Simulation summary

According to rev-vdW-DF2, CHCHC(CCH)CHC* → CHCC(CH)CHC* + CH* on Ru(10-15) has a d(C–C) at the saddle point for the bond being cleaved of 2.02 Å, a magnitude of the TS imaginary frequency with the slab atoms held fixed of 336 cm^-1, a q_Bader(ads) at the TS of -1.78 e and a zero-point energy contribution to the forward activation barrier of -0.14 eV. According to rev-vdW-DF2, the reaction CH3C* → CH3* + C* on Si-terminated HfSi(210) (axes b < c < a) has a d(C–C) at the saddle point for the bond being cleaved of 2.44 Å, a magnitude of the TS imaginary frequency with the slab atoms held fixed of 258 cm^-1, a q_Bader(ads) at the TS of -1.96 e and a zero-point energy contribution to the forward activation barrier of -0.09 eV. At the rev-vdW-DF2 level, CHCHCCCHCHC* → CCHCHC* + CHCHC* on Ir(211) shows a d(C–C) at the saddle point for the bond being cleaved of 1.97 Å, a magnitude of the TS imaginary frequency with the slab atoms held fixed of 556 cm^-1, a q_Bader(ads) at the TS of -1.06 e and a zero-point energy contribution to the forward activation barrier of -0.09 eV. According to rev-vdW-DF2, CCC(C)O* → CCO* + C2* on Mo(321) has a d(C–C) at the saddle point for the bond being cleaved of 1.87 Å, a magnitude of the TS imaginary frequency with the slab atoms held fixed of 379 cm^-1, a q_Bader(ads) at the TS of -2.85 e and a zero-point energy contribution to the forward activation barrier of -0.05 eV. At the rev-vdW-DF2 level, chain-C6(ad) → CCCC(ad) + C2(ad) on the Si termination of CoSi2(111) (chain-C6: a chain of bare carbon atoms) (remark: the surface itself rearranges) shows a d(C–C) at the saddle point for the bond being cleaved of 2.25 Å, a magnitude of the TS imaginary frequency with the slab atoms held fixed of 315 cm^-1, a q_Bader(ads) at the TS of -4.77 e and a zero-point energy contribution to the forward activation barrier of -0.07 eV. At the rev-vdW-DF2 level, C2H4* → 2 CH2* on the Si-terminated (112) surface of tetragonal MoSi2 shows a d(C–C) at the saddle point for the bond being cleaved of 2.18 Å, a magnitude of the TS imaginary frequency with the slab atoms held fixed of 99 cm^-1, a q_Bader(ads) at the TS of -1.50 e and a zero-point energy contribution to the forward activation barrier of -0.09 eV. At the rev-vdW-DF2 level, cyclo[CH(O)CHCHCHCH]* → CHCHCHCHCHO* on Co(0001) shows a d(C–C) at the saddle point for the bond being cleaved of 2.00 Å, a magnitude of the TS imaginary frequency with the slab atoms held fixed of 235 cm^-1, a q_Bader(ads) at the TS of -1.08 e and a zero-point energy contribution to the forward activation barrier of -0.05 eV. According to rev-vdW-DF2, C2H4(ads) → 2 CH2(ads) on W(110) has a d(C–C) at the saddle point for the bond being cleaved of 2.13 Å, a magnitude of the TS imaginary frequency with the slab atoms held fixed of 449 cm^-1, a q_Bader(ads) at the TS of -1.12 e and a zero-point energy contribution to the forward activation barrier of -0.09 eV. According to rev-vdW-DF2, CCHCHC(C)O* → CHCHC* + CCO* on Rh(211) has a d(C–C) at the saddle point for the bond being cleaved of 1.96 Å, a magnitude of the TS imaginary frequency with the slab atoms held fixed of 340 cm^-1, a q_Bader(ads) at the TS of -0.90 e and a zero-point energy contribution to the forward activation barrier of -0.08 eV. According to rev-vdW-DF2, the surface reaction CH3C_ads → CH3_ads + C_ads at the Al-terminated (100) surface of RuAl has a d(C–C) at the saddle point for the bond being cleaved of 2.23 Å, a magnitude of the TS imaginary frequency with the slab atoms held fixed of 359 cm^-1, a q_Bader(ads) at the TS of -2.37 e and a zero-point energy contribution to the forward activation barrier of -0.09 eV. At the rev-vdW-DF2 level, the reaction CHCC* → CHC* + C* on Si-terminated PtSi(011) (axes b < a < c) (remark: the surface itself rearranges) shows a d(C–C) at the saddle point for the bond being cleaved of 2.68 Å, a magnitude of the TS imaginary frequency with the slab atoms held fixed of 166 cm^-1, a q_Bader(ads) at the TS of -2.35 e and a zero-point energy contribution to the forward activation barrier of -0.06 eV. According to rev-vdW-DF2, CH3CO dissociation into CH3 and CO on the Ni-terminated (100) surface of δ-Ni2Si (lattice axes b < a < c) has a d(C–C) at the saddle point for the bond being cleaved of 1.86 Å, a magnitude of the TS imaginary frequency with the slab atoms held fixed of 389 cm^-1, a q_Bader(ads) at the TS of -0.28 e and a zero-point energy contribution to the forward activation barrier of -0.06 eV. At the rev-vdW-DF2 level, CH3C(CH)N* → CH3CN* + CH* on Ni(111) shows a d(C–C) at the saddle point for the bond being cleaved of 1.97 Å, a magnitude of the TS imaginary frequency with the slab atoms held fixed of 416 cm^-1, a q_Bader(ads) at the TS of -0.82 e and a zero-point energy contribution to the forward activation barrier of -0.08 eV. At the rev-vdW-DF2 level, the reaction CCHCHC* → 2 CHC* on N/Ti-terminated TiN(100) (remark: a much lower path may exist) shows a d(C–C) at the saddle point for the bond being cleaved of 1.98 Å, a magnitude of the TS imaginary frequency with the slab atoms held fixed of 418 cm^-1, a q_Bader(ads) at the TS of -1.11 e and a zero-point energy contribution to the forward activation barrier of -0.18 eV. At the rev-vdW-DF2 level, decomposition of adsorbed CH2C to adsorbed CH2 and adsorbed atomic carbon on Co/Si-terminated CoSi(100) shows a d(C–C) at the saddle point for the bond being cleaved of 2.13 Å, a magnitude of the TS imaginary frequency with the slab atoms held fixed of 348 cm^-1, a q_Bader(ads) at the TS of -2.29 e and a zero-point energy contribution to the forward activation barrier of -0.09 eV. According to rev-vdW-DF2, the fragmentation of surface-bound CH2CH into CH2 and CH adsorbates on ZrSi2(021) (Si as the terminating layer, unit cell edges c < a < b) has a d(C–C) at the saddle point for the bond being cleaved of 2.12 Å, a magnitude of the TS imaginary frequency with the slab atoms held fixed of 302 cm^-1, a q_Bader(ads) at the TS of -1.97 e and a zero-point energy contribution to the forward activation barrier of -0.11 eV. According to rev-vdW-DF2, the reaction cyclo[CCCHCHCH]* → CCHCHCHC* on Si-terminated C49-TiSi2(021) (axes a < c < b) (remark: a much lower path may exist) has a d(C–C) at the saddle point for the bond being cleaved of 1.97 Å, a magnitude of the TS imaginary frequency with the slab atoms held fixed of 367 cm^-1, a q_Bader(ads) at the TS of -1.85 e and a zero-point energy contribution to the forward activation barrier of -0.05 eV. According to rev-vdW-DF2, C2H2_ad → 2 CH_ad on Al/Co-terminated CoAl(110) has a d(C–C) at the saddle point for the bond being cleaved of 2.11 Å, a magnitude of the TS imaginary frequency with the slab atoms held fixed of 331 cm^-1, a q_Bader(ads) at the TS of -1.96 e and a zero-point energy contribution to the forward activation barrier of -0.07 eV. At the rev-vdW-DF2 level, the elementary step CCCCC* + * → CCC* + C2* on Si-terminated NiSi2(111) (remark: the surface itself rearranges) shows a d(C–C) at the saddle point for the bond being cleaved of 2.17 Å, a magnitude of the TS imaginary frequency with the slab atoms held fixed of 332 cm^-1, a q_Bader(ads) at the TS of -4.18 e and a zero-point energy contribution to the forward activation barrier of -0.04 eV.